Calculated properties

GaAlO3 [R3c], neutral Ga vacancy defect (Vac_Ga), 40-atom cell
functional: DFT (PBE)
net magnetic moment of the simulation cell (spin only): 3 μB
maximum atom-resolved spin moment: 0.423 μB

HgCd2S2Te [P3m1], substitutional P impurity at the S site (P_S) (next to 3 Cd and 1 Hg), 1 in 8
functional: DFT (PBEsol)
remark: doubtful: the moment doesn't fit the electron count, so bands are partly filled on this k-mesh
net magnetic moment of the simulation cell (spin only): 0.554 μB
maximum atom-resolved spin moment: 0.070 μB

m-hafnia, substitutional Cu impurity at the Hf site (Cu_Hf), 1 in 8
functional: DFT (PBEsol)
net magnetic moment of the simulation cell (spin only): 1 μB
maximum atom-resolved spin moment: 0.384 μB

CrSiTe3 [R-3], neutral C interstitial, 30-atom cell
functional: r2SCAN meta-GGA
net magnetic moment of the simulation cell (spin only): 16 μB
maximum atom-resolved spin moment: 3.025 μB

Mg2Zn3O5 [C2/m], N substituting for O (site 1 of 3), 1 in 15
functional: DFT (PBEsol)
net magnetic moment of the simulation cell (spin only): 1 μB
maximum atom-resolved spin moment: 0.329 μB

potassium tetrafluoroaurate (KAuF4) [I4/mcm], substitutional O impurity at the F site (O_F), 1 in 16
functional: DFT (PBEsol)
net magnetic moment of the simulation cell (spin only): 1.001 μB
maximum atom-resolved spin moment: 0.638 μB

calcite-type AlBO3 [R-3c], Ge substituting for B, 1 in 8
functional: AM05
net magnetic moment of the simulation cell (spin only): 1 μB
maximum atom-resolved spin moment: 0.139 μB

boron nitride (BN) [P-6m2], substitutional Ge impurity at the B site (Ge_B) (site 1 of 2), 1 in 18
functional: r2SCAN+rVV10
net magnetic moment of the simulation cell (spin only): 1 μB
maximum atom-resolved spin moment: 0.346 μB

GeSi2N4 [Pm], neutral N vacancy (site 3 of 8), 28-atom cell
functional: DFT (PBEsol)
remark: doubtful
net magnetic moment of the simulation cell (spin only): 0.500 μB
maximum atom-resolved spin moment: 0.048 μB

SnGe2Si3N8 [Pm], substitutional Bi impurity at the Ge site (Bi_Ge) (site 1 of 2), 1 in 4
functional: DFT (PBEsol)
remark: doubtful
net magnetic moment of the simulation cell (spin only): 0.124 μB
maximum atom-resolved spin moment: 0.027 μB

Al2InN3 [P3m1], neutral Al vacancy defect (Vac_Al) (site 3 of 4), 48-atom cell
functional: AM05
remark: doubtful: the moment doesn't fit the electron count, so bands are partly filled on this k-mesh
net magnetic moment of the simulation cell (spin only): 1.995 μB
maximum atom-resolved spin moment: 0.494 μB

wurtzite MgTe [P63mc], Br substituting for Te, under -0.5% of biaxial strain in the (0001) plane, 1 in 18
functional: SCAN
remark: doubtful
net magnetic moment of the simulation cell (spin only): 0.259 μB
maximum atom-resolved spin moment: 0.007 μB

coesite (silicon dioxide) [C2/c], substitutional Ga impurity at the Si site (Ga_Si) (site 2 of 2), 1 in 8
functional: DFT (PBEsol)
net magnetic moment of the simulation cell (spin only): 1 μB
maximum atom-resolved spin moment: 0.202 μB

alpha-NaAlO2 [R-3m], neutral Na-on-Al antisite, under +1.2% of biaxial strain in the (0001) plane (on the ordered crystal's own axes), 28-atom cell
functional: RPBE
net magnetic moment of the simulation cell (spin only): 2.001 μB
maximum atom-resolved spin moment: 0.199 μB

Ag3CuCl4 [P-43m], substitutional Co impurity at the Cu site (Co_Cu), 1 in 4
functional: DFT (PBE)
remark: doubtful: the moment doesn't fit the electron count, so bands are partly filled on this k-mesh
net magnetic moment of the simulation cell (spin only): 2.37 μB
maximum atom-resolved spin moment: 2.159 μB

Fe3MnF8 [Cmmm], neutral Mn-on-Fe antisite (Mn_Fe) (site 1 of 2), 24-atom cell
functional: DFT (PBEsol)
remark: not the ground state
net magnetic moment of the simulation cell (spin only): 35 μB
maximum atom-resolved spin moment: 4.463 μB

VWS3Se [P3m1], substitutional Cr impurity at the vanadium site (Cr_V), 1 in 4
functional: HSE03
net magnetic moment of the simulation cell (spin only): 2.977 μB
maximum atom-resolved spin moment: 2.226 μB

MgPbSeTe [R3m], neutral Cu interstitial, 28-atom cell
functional: DFT (PBE)
remark: doubtful
net magnetic moment of the simulation cell (spin only): 0.210 μB
maximum atom-resolved spin moment: 0.008 μB

ordered CdSe0.75S0.25 [P-43m], neutral Cd vacancy defect (Vac_Cd), 32-atom cell
functional: DFT (PBEsol)
remark: doubtful: the moment doesn't fit the electron count, so bands are partly filled on this k-mesh
net magnetic moment of the simulation cell (spin only): 0.806 μB
maximum atom-resolved spin moment: 0.073 μB

GaAl2BAs4 [Pm], neutral As vacancy (site 4 of 4), 32-atom cell
functional: PBE+D3
net magnetic moment of the simulation cell (spin only): 0.974 μB
maximum atom-resolved spin moment: 0.378 μB

Cs2IBr [I4/mmm], Te substituting for Br, under -0.8% of biaxial strain in the (001) plane, 1 in 8
functional: r2SCAN+rVV10
net magnetic moment of the simulation cell (spin only): 1 μB
maximum atom-resolved spin moment: 0.427 μB

Ge5Si9 [P1], neutral Ge vacancy (site 1 of 5), 28-atom cell
functional: HSE06 hybrid DFT
remark: doubtful: the k-mesh, or the interpolation on it, may be too coarse
net magnetic moment of the simulation cell (spin only): 0.000 μB
maximum atom-resolved spin moment: 0.000 μB

Ga2InYN4 [I-4], substitutional Pb impurity at the Y site (Pb_Y), 1 in 4
functional: DFT (PBEsol)
remark: doubtful
net magnetic moment of the simulation cell (spin only): 0.373 μB
maximum atom-resolved spin moment: 0.054 μB

Al3Ni2Co [P-3m1], substitutional Zn impurity at the Al site (Zn_Al) (next to 2 Co and 6 Ni), 1 in 18
functional: DFT (PBEsol)
remark: doubtful
net magnetic moment of the simulation cell (spin only): 1.17 μB